We ran r2SCAN on tetragonal Sc<sub>2</sub>NiAu (P4/mmm) and found that its ⟨ε<sub>2</sub>^inter⟩ (800–2500 nm) is 7.9.

When monoclinic Zr<sub>4</sub>GeTe<sub>5</sub> (C2/m) is calculated with r²SCAN+rVV10, the ⟨ε<sub>2</sub>^inter⟩ (800–2500 nm) is 14.

We ran r2SCAN on tetragonal NiRhPtZn (I-4m2) and found that its ⟨ε<sub>2</sub>^inter⟩ (800–2500 nm) is 40.

We ran r2SCAN on orthorhombic YTiGe<sub>4</sub> (Amm2) and found that its ⟨ε<sub>2</sub>^inter⟩ (800–2500 nm) is 38.

We ran r2SCAN on Sc6Ge2AsSe3 (C2/m) and found that its ⟨ε<sub>2</sub>^inter⟩ (800–2500 nm) is 7.7.

When tetragonal FeCuGe (P4/nmm) is calculated with r2SCAN, the ⟨ε<sub>2</sub>^inter⟩ (800–2500 nm) is 27.

When orthorhombic RhPt<sub>3</sub>Ge<sub>2</sub> (Pmc2<sub>1</sub>) is calculated with r2SCAN, the ⟨ε<sub>2</sub>^inter⟩ (800–2500 nm) is 34.

When hexagonal SmRhIn (P-62m) is calculated with r2SCAN, the ⟨ε<sub>2</sub>^inter⟩ (800–2500 nm) is 44.

When tetragonal La<sub>2</sub>Ir<sub>4</sub>ZnSn<sub>3</sub> (P-4m2) is calculated with r2SCAN, the ⟨ε<sub>2</sub>^inter⟩ (800–2500 nm) is 28.

When monoclinic Sr<sub>2</sub>AlSi (P2<sub>1</sub>/m) is calculated with r2SCAN, the ⟨ε<sub>2</sub>^inter⟩ (800–2500 nm) is 9.3.

When tetragonal BaCu<sub>9</sub>Si<sub>4</sub> (I4/mcm) is calculated with r2SCAN, the ⟨ε<sub>2</sub>^inter⟩ (800–2500 nm) is 40.

When tetragonal Ni<sub>2</sub>RuInC (P4/mmm) is calculated with r2SCAN, the ⟨ε<sub>2</sub>^inter⟩ (800–2500 nm) is 23.

We ran r2SCAN on tetragonal CaHfIr<sub>2</sub>Al (I-4m2) and found that its ⟨ε<sub>2</sub>^inter⟩ (800–2500 nm) is 26.

We ran r2SCAN on orthorhombic La<sub>3</sub>Rh<sub>2</sub>Ag<sub>2</sub>Si<sub>4</sub> (Immm) and found that its ⟨ε<sub>2</sub>^inter⟩ (800–2500 nm) is 26.

When monoclinic Pd<sub>2</sub>Pt<sub>3</sub>In<sub>2</sub> (C2/m) is calculated with r2SCAN, the ⟨ε<sub>2</sub>^inter⟩ (800–2500 nm) is 33.

When orthorhombic AuZrTe<sub>2</sub> (Amm2) is calculated with r²SCAN+rVV10, the ⟨ε<sub>2</sub>^inter⟩ (800–2500 nm) is 14.

When tetragonal YRuIrGa<sub>2</sub> (I-4m2) is calculated with r2SCAN, the ⟨ε<sub>2</sub>^inter⟩ (800–2500 nm) is 46.

When tetragonal MgCu<sub>5</sub>Zn<sub>2</sub> (P4/mmm) is calculated with r2SCAN, the ⟨ε<sub>2</sub>^inter⟩ (800–2500 nm) is 8.2.

We ran r2SCAN on monoclinic AgAu<sub>8</sub>Ga<sub>2</sub> (C2/m) and found that its ⟨ε<sub>2</sub>^inter⟩ (800–2500 nm) is 66.

When hexagonal Y<sub>2</sub>Co<sub>2</sub>Te (P6<sub>3</sub>/mmc) is calculated with r2SCAN, the ⟨ε<sub>2</sub>^inter⟩ (800–2500 nm) is 12.

When Sr7La (Fm-3m) is calculated with r2SCAN, the ⟨ε<sub>2</sub>^inter⟩ (800–2500 nm) is 24.

We ran r2SCAN on tetragonal TiTa<sub>2</sub>Ru (I4/mmm) and found that its ⟨ε<sub>2</sub>^inter⟩ (800–2500 nm) is 35.

We ran r2SCAN on tetragonal La<sub>2</sub>PdCu<sub>3</sub>Sb<sub>4</sub> (P-4m2) and found that its ⟨ε<sub>2</sub>^inter⟩ (800–2500 nm) is 25.

When EuZrAs2 (R-3m) is calculated with r2SCAN, the ⟨ε<sub>2</sub>^inter⟩ (800–2500 nm) is 19.

When tetragonal Ti<sub>2</sub>ZnIn (P4/mmm) is calculated with r2SCAN, the ⟨ε<sub>2</sub>^inter⟩ (800–2500 nm) is 27.

When tetragonal Zr<sub>4</sub>GaSn (P4/mcc) is calculated with r2SCAN, the ⟨ε<sub>2</sub>^inter⟩ (800–2500 nm) is 29.

When Zr3BP (Cmcm) is calculated with r2SCAN, the ⟨ε<sub>2</sub>^inter⟩ (800–2500 nm) is 23.

When monoclinic Pd<sub>2</sub>Ag<sub>4</sub>Au<sub>3</sub> (C2/m) is calculated with r2SCAN, the ⟨ε<sub>2</sub>^inter⟩ (800–2500 nm) is 27.

When monoclinic NiCu<sub>3</sub> (P2/m) is calculated with r2SCAN, the ⟨ε<sub>2</sub>^inter⟩ (800–2500 nm) is 31.

When tetragonal Zr<sub>2</sub>BiSb<sub>2</sub> (P4/mbm) is calculated with r2SCAN, the ⟨ε<sub>2</sub>^inter⟩ (800–2500 nm) is 29.

We ran r2SCAN on orthorhombic TaNiAu (Imm2) and found that its ⟨ε<sub>2</sub>^inter⟩ (800–2500 nm) is 20.

When tetragonal V<sub>2</sub>MoO<sub>6</sub> (P4<sub>2</sub>/mnm) is calculated with r²SCAN+U, the ⟨ε<sub>2</sub>^inter⟩ (800–2500 nm) is 4.9.